Simulation summary

[vdW-DF-C09] C6H14CuN4O12 (P-1) (remark: doubtful: it includes the strain energy of another functional's geometry): heat of formation = -0.89 eV atom⁻¹
[PBEsol] Fe3Pt8 (C2/m): heat of formation = -0.16 eV atom⁻¹
[LDA] hexagonal zirconium(II) oxide (remark: doubtful: it includes the strain energy of another functional's geometry): heat of formation = -3.09 eV atom⁻¹
[PBEsol+D3(BJ)] tetragonal Mg6SnAl (P4/mmm, tetragonal) (remark: doubtful: it includes the strain energy of another functional's geometry): heat of formation = -0.09 eV atom⁻¹
[r2SCAN-L] KCd2Mg2As3 (R-3m) (remark: doubtful: it includes the strain energy of another functional's geometry): heat of formation = -0.52 eV atom⁻¹
[PBEsol] SiC (P-4m2): heat of formation = 0.54 eV atom⁻¹ [experiment: SiC (phase not stated): formation enthalpy = -65.3 kJ/mol (298 K, marked uncertain)]
[r²SCAN] BaZnBi2 (I4/mmm): heat of formation = -0.61 eV atom⁻¹
[r²SCAN] La2Zn5Ga3 (P-4m2): heat of formation = -0.51 eV atom⁻¹
[PBEsol] InGa3Al3Sb7 (R3m): heat of formation = -0.10 eV atom⁻¹
[r²SCAN] monoclinic In3AlP3Bi (Pm, monoclinic): heat of formation = -0.26 eV atom⁻¹
[PET-OMat-S (machine-learned potential)] cubic RuZn7 (Fm-3m, cubic): heat of formation = -0.09 eV atom⁻¹
[PBEsol] rhombohedral Y4Ag2ZnGa (R-3m, rhombohedral): heat of formation = -0.42 eV atom⁻¹
[N12] trigonal HfMo3Se2Te6 (P3m1, trigonal) (remark: doubtful: it includes the strain energy of another functional's geometry): heat of formation = -0.51 eV atom⁻¹
[LDA] tetragonal ordered Nb0.75Ta0.25Ru (P4/mmm, tetragonal) (remark: doubtful: it includes the strain energy of another functional's geometry): heat of formation = -0.20 eV atom⁻¹
[PBEsol] orthorhombic AgCu2Al3In (Amm2, orthorhombic): heat of formation = 0.02 eV atom⁻¹
[PBEsol] tetragonal Pb4CdSe2Te3 (I4mm, tetragonal): heat of formation = -0.39 eV atom⁻¹
[LDA] Ca4AgGeN2 (Amm2) (remark: doubtful: it includes the strain energy of another functional's geometry): heat of formation = -0.98 eV atom⁻¹
[LAK] orthorhombic plumbic oxide (Pnma, orthorhombic) (remark: doubtful: it includes the strain energy of another functional's geometry): heat of formation = -1.02 eV atom⁻¹ [experiment: PbO2 (plattnerite, P42/mnm): formation enthalpy = -277.4 kJ/mol, or -0.9584 eV/atom (298.15 K)]
[HSE06] ScTlS2O8 (P-3m1): heat of formation = -2.04 eV atom⁻¹
[WC] Mg2Cd2ZnTe5 (Imm2) (remark: doubtful: it includes the strain energy of another functional's geometry): heat of formation = -0.47 eV atom⁻¹
[r²SCAN] tetragonal YMn2C2 (I4/mmm, tetragonal) (remark: doubtful: it relaxed to a cell whose proportions differ from the given one's by over 8%): heat of formation = -0.22 eV atom⁻¹
[PET-OMat-S (machine-learned potential)] MgCo6As4 (P-6m2): heat of formation = -0.29 eV atom⁻¹
[HSE06+D3(BJ)] triclinic C8H6N2O2Te4 (P-1, triclinic) (remark: doubtful: it includes the strain energy of another functional's geometry): heat of formation = 0.06 eV atom⁻¹
[LDA] CdBiI (P21/m) (remark: doubtful: it includes the strain energy of another functional's geometry): heat of formation = -0.33 eV atom⁻¹